| Formula | Symmetry | Theory | Result |
|---|---|---|---|
| C<sub>4</sub>Nb<sub>4</sub>Zr | I4/m | r²SCAN | mass density 7.34 g/cm^3; energy relative to competing phases 41 meV per atom; atomisation energy per atom 7.60 eV/atom; density of states at the Fermi level 0.46 per eV per atom |
| Bi<sub>6</sub>O<sub>12</sub>Se | R-3 | r²SCAN | mass density 8.81 g/cm^3; energy relative to competing phases 103 meV per atom; atomisation energy per atom 3.77 eV/atom |
| HfVGe | I4/mmm | r²SCAN | mass density 10.06 g/cm^3; energy relative to competing phases -71 meV per atom; atomisation energy per atom 5.66 eV/atom; density of states at the Fermi level 0.33 per eV per atom |
| In<sub>2</sub>P<sub>2</sub>Sr | P6<sub>3</sub>/mmc | r²SCAN | mass density 4.77 g/cm^3; energy relative to competing phases -72 meV per atom; atomisation energy per atom 3.46 eV/atom |